Simulation summary

Q: What does r²SCAN+rVV10 give for I41/a CaMoO4(001) on P42/nmc ZrO2(100), fit 2?
A: The work of separation W_sep is 0.884 J/m2, the shortest interatomic distance across the interface is 2.22 Å and the potential step due to the interface dipole is 0.641 eV.

Task: estimate the r²SCAN+rVV10 result for P63/mmc BaAgSb(0001) on Pnma NdBO3(100).
Answer: work of separation W_sep 0.780 J/m2, shortest interatomic distance across the interface 2.56 Å and potential step due to the interface dipole -1.24 eV

Q: What does DFT-r2SCAN give for amorphous SiO2/HfO2 with an oxide layer of 50% Cs and 50% Na (remark: a learned potential made the glass)?
A: The change in thickness on adding the layer is 2.77 Å and the energy difference ΔE per cation relative to the parent oxide crystal is -1.46 eV.

Q: What does r²SCAN+rVV10 give for yttrium dihydride (110) deposited on rhombohedral germanium telluride (11-20) (remark: this method failed a lab check: work of separation)?
A: The work of separation W_sep is 1.39 J/m2.

Task: estimate the DFT-r2SCAN result for Ba4PbTi3O12 (No. 44).
Answer: volumetric mass density 6.65 g/cc, E_hull (compound itself excluded from the hull) 6 meV atom⁻¹ and cohesive energy of the solid 5.98 eV atom⁻¹

Q: What does r²SCAN+rVV10 with HSE06 band edges give for a lead fluoride (111)/MgPSe3(0001) heterostructure?
A: The hole barrier from PbF2 into MgPSe3 is -0.830 eV and the electron barrier from MgPSe3 into PbF2 is 1.60 eV.

Task: estimate the r²SCAN+rVV10 with HSE06 band edges result for dititanium carbide (100) on a strontium sulfide (100) substrate (remark: this method failed a lab check: a barrier's change between two metals on one substrate).
Answer: φBn 0.637 eV and φBp 2.78 eV

Task: estimate the r²SCAN+rVV10 result for diplatinum silicide (112) deposited on barium stannate (100).
Answer: shortest interatomic distance across the interface 1.77 Å and potential step due to the interface dipole 0.739 eV